Calculated properties

According to PET-MAD-S 1.6+D3(BJ) (machine-learned potential), the (100) ordered Cd0.4Zn0.6Se surface (space group No. 119) (6.1 Å thick film) has a surface energy σ of 0.57 J m-2.

At the GAM level, the (010) Cu2GeS2Se surface (space group No. 44) (5.6 Å thick film) (remark: doubtful: it includes the strain energy of another functional's geometry) shows a surface energy σ of 0.27 J m-2.

According to vdW-DF2, the (10-10) SnPtLu surface (space group No. 189) (19.1 Å thick film) (remark: doubtful: it includes the strain energy of another functional's geometry) has a surface energy σ of 0.85 J m-2.

According to r2SCAN meta-GGA, the (11-20) surface of BaAgZn2 (space group R3m) (11.2 Å film) has a surface energy σ of 0.70 J m-2.

At the HSE06 hybrid DFT level, the (100) surface of In3Ga2AsSb4 (space group Imm2) (6.7 Å film) (remark: doubtful: it includes the strain energy of another functional's geometry) shows a surface energy σ of 0.50 J m-2.

At the HSE06 hybrid DFT level, the (010) MnCrY2O6 surface (space group No. 14) (11.3 Å thick film) (remark: not the ground state) shows a surface energy σ of 1.26 J m-2.

At the MEAM (force field) level, the (0001) surface of WNi3 (space group P63/mmc) (8.4 Å film) shows a surface energy σ of 1.79 J m-2.

According to r2SCAN meta-GGA, the (100) MgBa8 surface (space group No. 139) (14.2 Å thick film) has a surface energy σ of 0.32 J m-2.

At the HSE06 hybrid DFT level, the (11-20) C40 titanium disilicide surface (8.6 Å thick film) (remark: doubtful: it includes the strain energy of another functional's geometry) shows a surface energy σ of 1.99 J m-2.

According to optB88-vdW, the (001) AlTa2O6 surface (space group No. 136) (13.4 Å thick film) (remark: doubtful: it includes the strain energy of another functional's geometry) has a surface energy σ of 2.06 J m-2.

At the HSE06 hybrid DFT level, the (001) Zn4Ag surface (space group No. 12) (11.6 Å thick film) (remark: doubtful: it includes the strain energy of another functional's geometry) shows a surface energy σ of 0.89 J m-2.

At the DFT (PBEsol) level, the (11-20) surface of VO (space group R-3m) (9.2 Å film) (remark: doubtful) shows a surface energy σ of 1.59 J m-2.

At the HISS level, the (001) surface of Hf6Fe5Ni (space group Immm) (6.6 Å film) (remark: doubtful: it includes the strain energy of another functional's geometry) shows a surface energy σ of 1.64 J m-2.

According to BLYP, the (001) PtPd3Ge2 surface (space group No. 15) (5.7 Å thick film) (remark: doubtful: it includes the strain energy of another functional's geometry) has a surface energy σ of 0.78 J m-2.

According to DFT (PBEsol), the (100) ordered In0.2Ga0.8Sb surface (space group No. 82) (14.7 Å thick film) has a surface energy σ of 0.66 J m-2.

At the MACE-MPA-0 (machine-learned potential) level, the (110) surface of Hf5In3 (space group P4/mmm) (4.3 Å film) shows a surface energy σ of 1.33 J m-2.

At the r2SCAN+rVV10 level, the (001) surface of FrCdI3 (space group C2/m) (12.2 Å film) shows a surface energy σ of 0.12 J m-2.

At the DFT (PBEsol) level, the (11-20) facet of potassium tantalate (KTaO3) (space group No. 148) (8.1 Å thick film) shows a surface energy σ of 0.58 J m-2.

According to r2SCAN+D3(BJ), the (100) surface of Rb2MgClBr3 (space group Immm) (7.5 Å film) has a surface energy σ of 0.29 J m-2.

According to PET-OMat-S (machine-learned potential), the (001) surface of SmVO4 (space group I41/a) (11.3 Å film) has a surface energy σ of 0.62 J m-2.

At the r2SCAN meta-GGA level, the (110) ZnBeSe2 surface (space group No. 31) (10.2 Å thick film) shows a surface energy σ of 0.93 J m-2.

At the r2SCAN+rVV10 level, the (001) surface of ZnGeO3 (space group Pnma) (10.0 Å film) shows a surface energy σ of 1.67 J m-2.

According to optB88-vdW, the (110) surface of Pd2Au2Cu (space group C2/m) (3.5 Å film) (remark: doubtful: it includes the strain energy of another functional's geometry) has a surface energy σ of 1.58 J m-2.

According to PET-OMat-S (machine-learned potential), the (001) CuBaBSe3 surface (space group No. 12) (21.2 Å thick film) has a surface energy σ of 0.08 J m-2.

At the PET-OMat-S (machine-learned potential) level, the (100) ZrHf2Sc8 surface (space group No. 2) (15.8 Å thick film) shows a surface energy σ of 1.06 J m-2.

According to HSE06 hybrid DFT, the (010) Ag2GeSTe2 surface (space group No. 36) (10.9 Å thick film) has a surface energy σ of 0.17 J m-2.

According to DFT (PBEsol), the (101) Al4Ti2Hf surface (space group No. 139) (12.4 Å thick film) has a surface energy σ of 1.90 J m-2.

According to HSE06 hybrid DFT, the (111) surface of Pd6Zn2B (space group Fm-3m) (13.7 Å film) (remark: doubtful: it includes the strain energy of another functional's geometry) has a surface energy σ of 1.24 J m-2.

At the r2SCAN meta-GGA level, the (001) Fe13Si2 surface (space group No. 12) (14.0 Å thick film) shows a surface energy σ of 2.74 J m-2.

According to DFT (PBEsol), the (110) AlAu3Mn2 surface (space group No. 99) (4.8 Å thick film) has a surface energy σ of 1.04 J m-2.

According to PET-OMat-S+D3(BJ) (machine-learned potential), the (010) GaAuTe3 surface (space group No. 2) (19.2 Å thick film) has a surface energy σ of 0.44 J m-2.

At the r2SCAN meta-GGA level, the (10-10) IrLa2 surface (space group No. 164) (7.3 Å thick film) shows a surface energy σ of 0.91 J m-2.